r2SCAN+rVV10 shifted to the HSE06 gap predicts that C$_{13}$H$_{10}$N$_{2}$O$_{8}$ (P-1, triclinic) has a refractive index at 589 nm (nearly perpendicular to the bc plane) of 1.62, a refractive index at 589 nm (at 25° from b) of 1.84 and a refractive index at 589 nm (at 23° from c) of 1.97.
r2SCAN gives SnIr$_{2}$Si (Pmmn, orthorhombic) a reflectance (450 nm) of 46 %, a reflectance (550 nm) of 49 %, a reflectance (633 nm) of 53 % and a reflectance (650 nm) of 54 %.
r2SCAN+rVV10 predicts that GeSeCl$_{2}$ (Pnna, orthorhombic) has a calculated least direct gap of 2.72 eV.
r2SCAN predicts that CuPdLaAs$_{2}$ (I-4m2, tetragonal) has a quadrupole coupling size (Cu) of 4.96 MHz, a highest NQR line (Cu) of 2.48 MHz, a field gradient Vzz (As) of 14.7 ×10²¹ V/m², a field gradient's asymmetry (As) of 0.03, a quadrupole coupling size (As) of 110 MHz and a highest NQR line (As) of 55.3 MHz.
r2SCAN gives ZnCu$_{6}$Mg$_{5}$ (Immm, orthorhombic) a mean Bader charge (Mg) of 1.55 e, a mean Bader charge (Cu) of -1.29 e and a mean Bader charge (Zn) of -0.03 e.
r2SCAN gives Eu(OH)At (Pnma) a hole mass (along b) of 35 m_e.
r2SCAN gives AuLaSi$_{3}$ (P2/m, monoclinic) a mean interband ε2 from 800 to 2500 nm of 33.
r2SCAN gives PtHf$_{2}$P (P2$_{1}$/m, monoclinic) an elastic constant (C11) of 314 GPa, an elastic constant (C12) of 145 GPa, an elastic constant (C13) of 115 GPa, an elastic constant (C22) of 261 GPa, an elastic constant (C23) of 144 GPa and an elastic constant (C33) of 248 GPa.
r2SCAN predicts that Bi$_{2}$Pd$_{3}$Te$_{2}$ (C2/m, monoclinic) has an energy of formation of -0.32 eV/atom.
r2SCAN gives PtNi (P-6m2, hexagonal) a plasma frequency of 6.24 eV, a rms Fermi velocity of 4.12 ×10⁵ m/s, a resistivity times mean free path of 7.26 ×10⁻¹⁶ Ω m², a lowest plasma frequency of 4.93 eV, a highest plasma frequency of 6.79 eV and a resistivity times mean free path along best axis of 6.90 ×10⁻¹⁶ Ω m².
r2SCAN predicts that CrMg$_{2}$BaH$_{8}$ (P-3m1, trigonal) has a density of 3.08 g/cm³.
r2SCAN predicts that Li$_{4}$Be$_{3}$As$_{3}$O$_{12}$Cl (P-43n, cubic) has an elastic constant (C11) of 104 GPa, an elastic constant (C12) of 47.3 GPa and an elastic constant (C44) of 48.4 GPa.
r2SCAN predicts that Pd$_{2}$NiMg$_{3}$ (P-3m1, trigonal) has a nearest neighbours (Mg–Pd) of 2.65 Å and a nearest neighbours (Mg–Ni) of 2.67 Å.
r2SCAN predicts that Na4MoO5 (P-1) has an electron mass (at 28° from the normal to the bc plane) of 9.8 m_e and an electron mass (at 7° from [01−1]) of 16 m_e.
Measurements on ZrS2 (P-3m1) find a band gap of 1.68 eV (1T). HSE06 predicts that 1T-zirconium disulfide has a calculated least direct gap of 2.39 eV and a calculated band gap with spin-orbit coupling of 1.66 eV.
r2SCAN predicts that NiRh$_{2}$Sb (Pmmn, orthorhombic) has an electrons per atom (filled shells, Sb 5p) of 3.3 and a band centre from the Fermi level (filled shells, Sb 5p) of -5.20 eV.